DFT results

Task: estimate the r2SCAN meta-GGA result for the point defect Ni_i in 4H-carborundum (4H polytype, neutral).
Answer: d(Ni–C) for the 3 closest C atoms 1.98 Å, spring constant along the Ni–C axis for each of the 3 nearest C atoms 9.8 eV/Å², interatomic distance r(Ni–C) to the 4th closest C atom 2.00 Å, spring constant along the line from nickel to the 4th closest carbon atom 9.1 eV/Å², d(Ni–Si) for the 3 closest Si atoms 2.25 Å and spring constant along the Ni–Si axis for each of the 3 nearest Si atoms 4.9 eV/Å²